We ran rev-vdW-DF2//r2SCAN+rVV10 on the etch step (*Si)2(*SiH)Si(CH3) + HF(g) → (*Si)2SiF(CH3) + *SiH2 (HF breaking the Si-Si dimer bond) on H-Si(100) surface (2×1, 1 H on each dimer atom) (simulation box with 1.18 nm² in-plane area) (remark: not checked against measurements) and found that its adsorption energy E_ads before reaction (negative = exothermic) is -0.17 eV and its E(product) − E(separated reactants) is -1.06 eV.
When the etch step (*O)2SiF2 + COF2(g) → (*O)SiF3 + *OCOF (COF2 breaking the Si-O back bond; once the site has reacted with 1 HF) on amorphous SiO2 with 4.1 OH per nm² (at the Si that starts bonded to F at 1.57, F at 1.58, O at 1.59 and O at 1.61 Å, whose 1.61 Å bond breaks, 1.45 nm² cell) is calculated with r2SCAN+rVV10 (remark: not checked against measurements; one patch of a glass that a learned potential made; one site of one small amorphous model; the surface is metastable, as it has a lower form), the adsorption energy E_ads before reaction (negative = exothermic) is -0.57 eV, the E(product) − E(separated reactants) is -0.60 eV and the ΔE_rxn (separated reactants → product, best site found) is -0.89 eV.
We ran ωB97M-V//r2SCAN+rVV10 on the reaction BCl3(g) + H* → BCl2* + HCl(g) (exchange with a surface group; the two bonds swap partners) at a surface Ge atom on H-covered Ge(110) (1.36 nm² cell) (remark: not checked against measurements) and found that its E_ads before reaction (negative = bound) is -0.33 eV, its reaction energy from separated reactants to separated products is 0.69 eV, its E(adsorbed products) − E(separated reactants), before desorption is 0.54 eV and its desorption energy of the gaseous product is 0.14 eV.
When the reaction BH3(g) → BH2* + H* (dissociative adsorption) at the two atoms of one dimer (bare Si and bare Si) on clean Si(001)-2×1, with one Ge atom in the nearest like top site that isn't bonded to the site (2.36 nm² cell) is calculated with r2SCAN+rVV10 (remark: not checked against measurements), the E_ads before reaction (negative = bound) is -2.18 eV and the energy of the product relative to the separated reactants is -2.13 eV.